First-principles data

HSE06 on r2SCAN geometries predicts that a Ga atom (bonded to 6 O; to 5 O without the defect; 2.31 Å from the defect) at interstitial H (charge +1; as a hydroxyl; nearest metals Ga at 2.3 Å, Zn at 2.3 Å, Ga at 2.6 Å, Ga at 2.7 Å and Ga at 2.8 Å) in amorphous gallium zinc oxide with an atomic Ga:Zn ratio of 5:1 (remark: such values missed their lab check; a learned potential made the glass; includes a lasting rearrangement of the glass) has a quadrupole coupling C_Q of ⁷¹Ga of 17.4 MHz.